First-principles data

| Compound | Space group | Functional | Remark | Maximum zone-center phonon frequency (no LO-TO splitting) [cm-1] |
|---|---|---|---|---|
| Ta<sub>5</sub>TiC<sub>3</sub> | P3m1, No. 156 | MACE-MPA-0 (machine-learned potential) | without LO-TO splitting | 577 |